We ran hybrid DFT (HSE06) on SrPb7Ti8O24 (space group Pm-3m) and found that its average volume per atom is 12 Å^3/atom.
We ran hybrid DFT (HSE06) on γ-sodium molybdate and found that its calculated band gap is 5.8 eV. In the lab, Na2MoO4 (Fd-3m) shows an optical gap of 4.57 eV (absorption edge from [F(R)hv]^2 plot, UV-Vis diffuse reflectance).
When SrNi4O8 (space group #166) is calculated with r2SCAN+U, the formation energy of a surface O vacancy is 0.99 eV.
We ran a fit to the RPA's screening (on r2SCAN's bands) on ordered Hf0.875Zr0.125O2 (space group #1) and found that its inverse range of the dielectric screening is 1.49 Å⁻¹.
When Th3InC2 (space group #194) is calculated with DFT (r2SCAN), the average volume per atom is 24 Å^3/atom.
When MgTi2O4 (space group #88) is calculated with r2SCAN+U, the calculated minimum vertical gap between the valence and conduction bands is 0.98 eV.
When WSb3C8N8H20F24 (space group P1) is calculated with r2SCAN+rVV10, the G is 10 GPa and the Young's modulus E is 25 GPa.
When Sc3Ru3BP2 (space group #189) is calculated with DFT (r2SCAN), the bulk elastic modulus is 186 GPa.